Computed values

Compound	Space group	Case	Method	net magnetic moment μ [μB/atom]
Mn2Fe2Pt4Ni5	#8	-	SOGGA	1.3
ErTiSi	P4/nmm	-	mBEEF	1.1
TaRu2Fe (110) surface	#225	6.5 Å film	r²SCAN	1.1
YMnFeGe2	-	(100) film, about 8 Å thick, with Cr for the outermost Mn	HSE06	1.2
MgSnCoF6 (11-20) surface	#149	10.6 Å film	HSE06	0.3
TaRuO4 (110) surface	#109	4.8 Å film	PBEsol	0.1
NiF3	R-3	(11-20) surface, 12.0 Å film	vdW-DF	0.2
Pt2Pd3Zn2	-	slab model of the (100) surface, about 13 Å thick (on the ordered crystal's own axes), with Ni for the outermost Pd	HSE06	0.1